Computed values

Calculations on the silicon-magnesium pair (Si_C–Mg_Si) in 4H-silicon carbide (on the quasi-cubic site of C and the quasi-cubic site of Si, net spin 1 μB at charge +3 and 2 μB at charge +2) with DFT-HSE06 (remark: it has rearranged away from the named sites; one charge is never the lowest (negative U); one vibration describes it poorly; such barriers missed their lab check, and real ones can be far lower) yield a Marcus-theory energy barrier to electron capture, initial charge +3 of 0.72 eV and a Marcus barrier height for hole trapping at the defect with charge +2 of 0.18 eV.
Calculations on the chromium-boron pair (Crᵢ–B_Si) in diamond cubic silicon in Fd3̄m (net spin 4 μB at charge +1 and 5 μB at charge 0) with HISS (remark: such barriers missed their lab check, and real ones can be far lower) yield a Marcus barrier height for hole trapping at the defect with charge 0 of 0.24 eV.